{"formula": "Ti2CuSn4", "sg": "P4/mbm, tetragonal", "xc": "r²SCAN", "largest atomic moment [μB]": 0.92, "magnetisation [T]": 0.00, "size of the spin polarisation at Fermi level [%]": 0.00, "lead of parallel spins over the best other order [meV per magnetic atom]": -38}